DFT results

Q: What does r²SCAN+D3(BJ) give for a neutral lanthanum-on-hafnium antisite defect in NaLaHf2O6 (Imm2, no. 44) (30-atom supercell)?
A: The net magnetic moment of the simulation cell (spin only) is 1 μB and the largest single-site spin moment (m_max) is 0.493 μB.

Task: estimate the TM result for a neutral vacancy on the aluminum sublattice (site 2 of 2) in ordered Ga0.25Al0.75N (P-4m2, no. 115) (32-atom supercell).
Answer: net magnetic moment of the simulation cell (spin only) 0.999 μB and largest single-site spin moment (m_max) 0.325 μB

Task: estimate the GGA-PBEsol result for Ir substituting for Sr in rock-salt SrO (Fm-3m) (1 in 27).
Answer: net magnetic moment of the simulation cell (spin only) 1 μB and largest single-site spin moment (m_max) 0.727 μB

Task: estimate the SCAN+rVV10 result for a neutral Bi interstitial in Cs2NaBiCl6 (Fm-3m) (30-atom cell) (remark: doubtful).
Answer: net magnetic moment of the simulation cell (spin only) 0.334 μB and largest single-site spin moment (m_max) 0.070 μB

Q: What does PBEsol+D3(BJ) give for a lead-for-gallium substitution (site 1 of 6) in InGa6P7 (R3m, no. 160) (sublattice concentration 1/18) (remark: doubtful)?
A: The net magnetic moment of the simulation cell (spin only) is 0.185 μB and the largest single-site spin moment (m_max) is 0.020 μB.

Task: estimate the BEEF-vdW result for a manganese-for-silicon substitution in zinc orthosilicate phase II (sublattice concentration 1/4).
Answer: net magnetic moment of the simulation cell (spin only) 2.999 μB and largest single-site spin moment (m_max) 2.593 μB

Q: What does GGA-PBEsol give for a mercury-for-indium substitution in wolframite indium orthoniobate (sublattice concentration 1/4) (remark: doubtful: the moment doesn't fit the electron count, so bands are partly filled on this k-mesh)?
A: The net magnetic moment of the simulation cell (spin only) is 0.719 μB and the largest single-site spin moment (m_max) is 0.142 μB.

Q: What does MS0 give for a carbon-for-nitrogen substitution (next to 2 In, 2 Sc and 2 Y) in YSc4In3N8 (C2/m, no. 12) (sublattice concentration 1/16)?
A: The net magnetic moment of the simulation cell (spin only) is 1 μB and the largest single-site spin moment (m_max) is 0.238 μB.

Q: What does SOGGA give for a bromine-for-sulfur substitution in zinc blende beryllium monosulfide (dopant: Br, 3.7%) (remark: doubtful)?
A: The net magnetic moment of the simulation cell (spin only) is 0.237 μB and the largest single-site spin moment (m_max) is 0.004 μB.

Q: What does r²SCAN+D3(BJ) give for a germanium-for-nitrogen substitution (4-fold site) in N2H3I3 (P21/m, no. 11) (sublattice concentration 1/8)?
A: The net magnetic moment of the simulation cell (spin only) is 1 μB and the largest single-site spin moment (m_max) is 0.290 μB.

Q: What does r²SCAN+D3(BJ)-ATM give for Ir substituting for Zn in wurtzite-stannite Cu2ZnGeS4 (Pmn21) (1 in 4)?
A: The net magnetic moment of the simulation cell (spin only) is 1 μB and the largest single-site spin moment (m_max) is 0.453 μB.

Task: estimate the HSE result for a neutral vacancy on the carbon sublattice (site 2 of 3) in CrHfCN (P3m1, no. 156) (48-atom supercell).
Answer: net magnetic moment of the simulation cell (spin only) 33.78 μB and largest single-site spin moment (m_max) 2.936 μB

Task: estimate the r²SCAN result for a strontium-for-gadolinium substitution in hexagonal gadolinium sesquioxide (P-3m1, no. 164) (sublattice concentration 1/12).
Answer: net magnetic moment of the simulation cell (spin only) 76 μB and largest single-site spin moment (m_max) 6.744 μB

Task: estimate the r²SCAN+D3(BJ) result for a molybdenum-for-gallium substitution (site 2 of 2) in γ-gallium monoselenide (R3m, no. 160) (sublattice concentration 1/14).
Answer: net magnetic moment of the simulation cell (spin only) 3 μB and largest single-site spin moment (m_max) 2.042 μB

Task: estimate the r²SCAN+SOC result for a nickel-for-germanium substitution in beta-trigermanium tetranitride (P63/m, no. 176) (dopant: Ni, 16.7%) (remark: doubtful: the moment doesn't fit the electron count, so bands are partly filled on this k-mesh).
Answer: net magnetic moment of the simulation cell (spin only) 2.247 μB, largest single-site spin moment (m_max) 1.253 μB and maximum magnitude of the site-projected orbital moment 0.057 μB

Q: What does TASK give for a neutral vacancy on the tantalum sublattice (8-fold site) in MgTiTa2O8 (C2, no. 5) (48-atom supercell)?
A: The net magnetic moment of the simulation cell (spin only) is 1 μB and the largest single-site spin moment (m_max) is 0.684 μB.

Task: estimate the HSE result for a neutral vacancy on the tin sublattice (next to 4 Si) in Sn3GeSi2 (I-4m2, no. 119) (30-atom supercell) (remark: doubtful).
Answer: net magnetic moment of the simulation cell (spin only) 0.251 μB and largest single-site spin moment (m_max) 0.166 μB

Q: What does MVS give for an aluminum-for-silicon substitution (site 1 of 2) in keatite (silicon(IV) oxide) (P43212, no. 96) (sublattice concentration 1/12)?
A: The net magnetic moment of the simulation cell (spin only) is 1.005 μB and the largest single-site spin moment (m_max) is 0.145 μB.

Task: estimate the r²SCAN result for a silver-for-tin substitution in SnTi3O7 (P21/m, no. 11) (sublattice concentration 1/4) (remark: doubtful).
Answer: net magnetic moment of the simulation cell (spin only) 1 μB

Q: What does r²SCAN-L give for a neutral vacancy on the nickel sublattice (site 2 of 2) in LiNiSO4F (P-1, no. 2) (32-atom supercell)?
A: The net magnetic moment of the simulation cell (spin only) is 4 μB and the largest single-site spin moment (m_max) is 1.910 μB.

Q: What does mBJ give for a cobalt-for-copper substitution in CaCu2O2 (I41/amd, no. 141) (dopant: Co, 25%)?
A: The net magnetic moment of the simulation cell (spin only) is 2 μB and the largest single-site spin moment (m_max) is 1.958 μB.

Task: estimate the N12 result for an antimony-for-sulfur substitution (10-fold site) in Sr2Bi2O2S3 (C2/m, no. 12) (sublattice concentration 1/9).
Answer: net magnetic moment of the simulation cell (spin only) 0.999 μB and largest single-site spin moment (m_max) 0.201 μB

Q: What does PBEsol+D3(BJ) give for a gold-for-gallium substitution in gallium mononitride (dopant: Au, 25%)?
A: The net magnetic moment of the simulation cell (spin only) is 0.100 μB and the largest single-site spin moment (m_max) is 0.046 μB.

Task: estimate the SCAN+rVV10 result for O substituting for N in r-BN (R3m) (1 in 32) (remark: doubtful: the moment doesn't fit the electron count, so bands are partly filled on this k-mesh).
Answer: net magnetic moment of the simulation cell (spin only) 0.705 μB and largest single-site spin moment (m_max) 0.046 μB